Q: What does r²SCAN+rVV10 give for a C atom (in C3H6O2; bonded to 3 H and C) of reacted EtCOOH (turned into C4H9O2 (with CH3 from the slab, on Si)) on α-cristobalite SiO2(101) with 2.4 OSiMe3 and 2.4 OH per nm² (coverage 0.61 per nm²) (remark: one of several forms of this termination; other products may be lower)?
A: The C–H bond length is 1.09 Å, the C–C bond length is 1.52 Å and the height z (z = 0 at the top heavy atom of the adsorbate-free surface) is -1.1 Å.